Relaxed structures from a DFT study of the aqueous cleavage of the Si-O bond of SiH(SiH3)2-OH (a cluster model of silicon) by water (helped by H3PO4); 3 further explicit waters

They can include metastable forms and fragments. Learned potentials proposed many of the starting structures.

The reactants' complex (19 H, 9 O, 1 P and 3 Si atoms, singlet), relaxed in B3LYP-D4 in a continuum of water:
32
pbc="F F F"
Si -2.491 -2.003 -1.128
Si -0.377 -1.692 -2.116
Si 1.266 -2.878 -0.908
O 0.009 -0.076 -2.283
O -2.054 1.109 1.543
O 1.342 2.763 1.62
P 1.297 1.631 0.54
O 2.54 1.968 -0.337
O -0.005 1.576 -0.205
O 1.63 0.256 1.225
O -0.38 -0.884 2.386
O 2.614 0.722 -2.583
O -0.707 2.82 3.188
H -2.445 -1.712 0.327
H -3.519 -1.128 -1.754
H -2.903 -3.423 -1.306
H -0.407 -2.225 -3.504
H 1.191 -4.32 -1.272
H 2.631 -2.381 -1.229
H 1.056 -2.766 0.559
H 2.714 1.33 -3.333
H -1.471 1.297 0.768
H -1.126 -0.288 2.134
H 0.538 2.811 2.253
H 1.682 0.393 -2.633
H -2.963 1.071 1.211
H -0.578 -1.733 1.959
H 0.844 -0.218 1.675
H 2.6 1.481 -1.24
H -0.069 0.523 -1.488
H -1.101 3.705 3.247
H -1.358 2.272 2.686

The products' complex (19 H, 9 O, 1 P and 3 Si atoms, singlet), relaxed in B3LYP-D4 in a continuum of water:
32
pbc="F F F"
Si 1.333 2.771 -0.699
Si -0.949 2.399 -0.266
Si -1.37 2.319 2.047
O -2.696 -2.511 -1.767
O -1.401 0.955 -0.997
O 0.55 -0.564 -1.819
P 0.773 -1.937 -1.08
O 0.242 -1.767 0.395
O -0.165 -3.012 -1.72
O 2.196 -2.347 -1.186
O 3.95 -0.901 0.353
O -2.451 -0.979 0.485
O 1.814 -0.523 1.977
H 1.689 4.14 -0.237
H 2.175 1.79 0.032
H 1.63 2.668 -2.153
H -1.743 3.506 -0.87
H -0.536 1.269 2.687
H -1.026 3.634 2.651
H -2.801 2.024 2.327
H -2.818 -2.006 -0.929
H -3.226 -3.317 -1.664
H -1.935 0.317 -0.448
H -0.247 -0.012 -1.535
H -2.954 -0.881 1.308
H -1.17 -2.82 -1.749
H 4.215 -0.106 -0.135
H 3.393 -1.417 -0.281
H -1.566 -1.326 0.728
H 1.583 0.416 2.051
H 0.848 -1.234 1.038
H 2.661 -0.55 1.457

An intermediate (19 H, 9 O, 1 P and 3 Si atoms, singlet), relaxed in B3LYP-D4 in a continuum of water:
32
pbc="F F F"
Si -1.954 -0.512 1.617
Si -1.164 -1.436 -0.392
Si -2.155 -3.391 -1.226
O 0.122 -2.647 0.695
O 3.475 2.13 -0.364
O 1.271 1.885 -1.783
P -0.054 2.439 -1.104
O 0.039 4.043 -1.218
O -0.107 2.137 0.361
O -1.202 1.954 -1.961
O -2.143 -0.312 -1.598
O 1.968 1.223 1.719
O 2.23 -1.467 1.625
H -2.88 0.626 1.388
H -2.7 -1.573 2.35
H -0.832 -0.077 2.485
H 0.082 -0.927 -0.988
H -3.545 -3.117 -1.676
H -1.38 -3.906 -2.387
H -2.191 -4.446 -0.179
H 3.087 1.859 0.505
H 0.06 4.377 -2.131
H 3.758 3.05 -0.244
H 2.122 2.03 -1.261
H 0.951 -2.191 1.071
H 2.998 -1.624 1.054
H -3.11 -0.256 -1.514
H -1.765 0.666 -1.755
H 1.147 1.563 1.259
H 1.966 1.617 2.603
H 2.127 -0.48 1.663
H -0.222 -3.236 1.388
